Computed values

| formula | symmetry | system | functional | remark | magnetic moment per atom [Bohr magnetons per atom] |
|---|---|---|---|---|---|
| Sn2Ni2CoS2 | C2/m, no. 12 | - | PBEsol | - | 0.1 |
| Ni3Pd(110) surface | Pmmm, no. 47 | 6.2 Å thick layer | LDA | - | 0.6 |
| V2TaNbO8 | Pm | - | LDA | - | 0.3 |
| AgAu2 | - | (0001)-cut slab, approximately 14 Å thick, {111} in cubic notation, with nickel replacing the outermost gold | LDA | - | 0.2 |
| Cu2Co(001) surface | I4/mmm, no. 139 | 11.2 Å thick layer | RPBE | - | 0.6 |
| α-Fe(001) surface | - | 12.7 Å thick layer | r2SCAN | - | 2.8 |
| FeCoNi | P3m1 | (11-20) surface, 6.2 Å film | PBEsol | - | 1.7 |
| VWNb2O8 | Cmm2, no. 35 | - | r2SCAN | not the ground state | 0.2 |
| Heusler Ni2MnSb(110) surface | - | 8.4 Å thick layer | PBE | - | 1.0 |
| CoPt2Ni | Pmmm | (110) surface, 4.4 Å film | r2SCAN | - | 1.0 |
| CoPdNi | - | (11-20) film, about 8 Å thick | PW91 | - | 1.0 |
| NiCo2Fe3(110) surface | P4/mmm, no. 123 | 4.1 Å thick layer | PBE | - | 2.1 |
| NiPtFe2 | Pmmm, no. 47 | - | WC | - | 1.6 |
| AlCo | R-3m, no. 166 | - | PBE | - | 0.3 |
| FeTaO4 | P21/c | (001) surface, 7.6 Å film | r2SCAN | not the ground state | 0.8 |
| NiAs-type CrSb(10-10) surface | P63/mmc, no. 194 | 7.0 Å thick layer | PBE | doubtful: a reported test of magnetic order or of stability may not show what is said of it | 1.5 |
| BaSrSbVO6 | Pm, no. 6 | - | LDA+U | - | 0.1 |
| L10 PtNi(110) surface | P4/mmm, no. 123 | 7.6 Å thick layer | PBEsol | - | 0.5 |
| BaCr2As2 | I4/mmm | (101) surface, 3.8 Å film | PBE | not the ground state | 1.6 |
| VTiO4(100) surface | Cmmm, no. 65 | 6.4 Å thick layer | PBEsol | - | 0.2 |
| Pb2Mn2Ca(100) surface | I4/mmm, no. 139 | 6.8 Å thick layer | PBE | not the ground state | 1.3 |
| L12 Pt3Mn(111) surface | - | 20.1 Å thick layer | PBEsol | - | 1.1 |
| MnCuKS2 | I-4m2, no. 119 | - | WC | - | 1.0 |
| Co5Ru | P2/m, no. 10 | - | r2SCAN | - | 1.7 |